DFT results

Y4ThAs5 (Immm); DFT-r2SCAN; λep⟨(ħω)²⟩ with the r²SCAN functional: 67 meV²; logarithmic average phonon frequency ω_log in r2SCAN: 18.3 meV
HfTi2Al5 (I4/mmm); DFT-r2SCAN; λep⟨(ħω)²⟩ with the r²SCAN functional: 269 meV²; logarithmic average phonon frequency ω_log in r2SCAN: 25.8 meV
Cs6RbS (C2/c); DFT-r2SCAN; λep⟨(ħω)²⟩ with the r²SCAN functional: 5 meV²; logarithmic average phonon frequency ω_log in r2SCAN: 3.1 meV
Ag5Au4Sn (P-1); DFT-r2SCAN; λep⟨(ħω)²⟩ with the r²SCAN functional: 33 meV²; logarithmic average phonon frequency ω_log in r2SCAN: 7.9 meV
Cs2K (I4/mmm); DFT-r2SCAN; λep⟨(ħω)²⟩ with the r²SCAN functional: 3 meV²; logarithmic average phonon frequency ω_log in r2SCAN: 3.0 meV
La2ZnBi4 (P-4m2); DFT-r2SCAN; λep⟨(ħω)²⟩ with the r²SCAN functional: 32 meV²; logarithmic average phonon frequency ω_log in r2SCAN: 8.7 meV
Ag3O (P-31m); DFT-r2SCAN; λep⟨(ħω)²⟩ with the r²SCAN functional: 92 meV²; logarithmic average phonon frequency ω_log in r2SCAN: 16.5 meV
LuPdSn (P-62m); DFT-r2SCAN; λep⟨(ħω)²⟩ with the r²SCAN functional: 42 meV²; logarithmic average phonon frequency ω_log in r2SCAN: 7.4 meV
Ca3Al2Si2 (Immm); DFT-r2SCAN; λep⟨(ħω)²⟩ with the r²SCAN functional: 140 meV²; logarithmically averaged phonon energy ħω_log: 20.0 meV
MgPd2 (Pnma); DFT-r2SCAN; λep⟨(ħω)²⟩ with the r²SCAN functional: 28 meV²; logarithmic average phonon frequency ω_log in r2SCAN: 13.5 meV; thermodynamic critical field Hc at 0 K: 0 mT
NaBa3O2 (P21/m); DFT-r2SCAN (remark: relaxed again into space group Cmcm); λep⟨(ħω)²⟩ with the r²SCAN functional: 80 meV²; logarithmic average phonon frequency ω_log in r2SCAN: 7.2 meV
V2SiC (P6_3/mmc); DFT-r2SCAN; λep⟨(ħω)²⟩ with the r²SCAN functional: 569 meV²; logarithmically averaged phonon energy ħω_log: 33.2 meV
Sc6CN2 (C2/m); DFT-r2SCAN; λep⟨(ħω)²⟩ with the r²SCAN functional: 372 meV²; logarithmic average phonon frequency ω_log in r2SCAN: 33.3 meV
Y3As2Se (Immm); DFT-r2SCAN; λep⟨(ħω)²⟩ with the r²SCAN functional: 87 meV²; logarithmic average phonon frequency ω_log in r2SCAN: 18.6 meV
L12 MgAg3; DFT-r2SCAN; λep⟨(ħω)²⟩ with the r²SCAN functional: 53 meV²; logarithmic average phonon frequency ω_log in r2SCAN: 12.8 meV
ZrNbB3 (Cmcm); DFT-r2SCAN; λep⟨(ħω)²⟩ with the r²SCAN functional: 467 meV²; logarithmically averaged phonon energy ħω_log: 38.9 meV
MgPd5 (R32); DFT-r2SCAN; λep⟨(ħω)²⟩ with the r²SCAN functional: 81 meV²; logarithmic average phonon frequency ω_log in r2SCAN: 13.4 meV; thermodynamic critical field Hc at 0 K: 0 mT
LuMgPb (I4/mmm); DFT-r2SCAN; λep⟨(ħω)²⟩ with the r²SCAN functional: 40 meV²; logarithmically averaged phonon energy ħω_log: 11.5 meV
Ba6PdAu2 (Pnnm); DFT-r2SCAN; λep⟨(ħω)²⟩ with the r²SCAN functional: 10 meV²; logarithmically averaged phonon energy ħω_log: 5.8 meV
Cu2HfIn (Fm-3m); DFT-r2SCAN; λep⟨(ħω)²⟩ with the r²SCAN functional: 56 meV²; logarithmic average phonon frequency ω_log in r2SCAN: 11.8 meV
ScHfGe4 (Amm2); DFT-r2SCAN; λep⟨(ħω)²⟩ with the r²SCAN functional: 137 meV²; logarithmically averaged phonon energy ħω_log: 17.9 meV
Hf2ZrO (Cc); DFT-r2SCAN; λep⟨(ħω)²⟩ with the r²SCAN functional: 104 meV²; logarithmically averaged phonon energy ħω_log: 16.5 meV
Sc5Mo2C7 (Cmmm); DFT-r2SCAN; λep⟨(ħω)²⟩ with the r²SCAN functional: 506 meV²; logarithmic average phonon frequency ω_log in r2SCAN: 36.1 meV
Cu3Ga (I4/mmm); DFT-r2SCAN; λep⟨(ħω)²⟩ with the r²SCAN functional: 86 meV²; logarithmic average phonon frequency ω_log in r2SCAN: 14.2 meV
RbAg3Al2 (Cmcm); DFT-r2SCAN; λep⟨(ħω)²⟩ with the r²SCAN functional: 111 meV²; logarithmic average phonon frequency ω_log in r2SCAN: 14.4 meV
LiAg3 (I4/mmm); DFT-r2SCAN; λep⟨(ħω)²⟩ with the r²SCAN functional: 82 meV²; logarithmic average phonon frequency ω_log in r2SCAN: 13.4 meV
NiAs-type CuSn (P63/mmc); DFT-r2SCAN; λep⟨(ħω)²⟩ with the r²SCAN functional: 62 meV²; logarithmic average phonon frequency ω_log in r2SCAN: 11.0 meV
V5C2 (C2/c); DFT-r2SCAN; λep⟨(ħω)²⟩ with the r²SCAN functional: 339 meV²; logarithmic average phonon frequency ω_log in r2SCAN: 27.0 meV
Hf3Al4C6 (R-3m); DFT-r2SCAN; λep⟨(ħω)²⟩ with the r²SCAN functional: 668 meV²; logarithmic average phonon frequency ω_log in r2SCAN: 37.6 meV
Ni4Si (I4/m); DFT-r2SCAN; λep⟨(ħω)²⟩ with the r²SCAN functional: 110 meV²; logarithmic average phonon frequency ω_log in r2SCAN: 22.0 meV
HfW7 (P4/mmm); DFT-r2SCAN; λep⟨(ħω)²⟩ with the r²SCAN functional: 79 meV²; logarithmic average phonon frequency ω_log in r2SCAN: 18.1 meV
AgAu7 (Fm-3m); DFT-r2SCAN; λep⟨(ħω)²⟩ with the r²SCAN functional: 22 meV²; logarithmic average phonon frequency ω_log in r2SCAN: 8.8 meV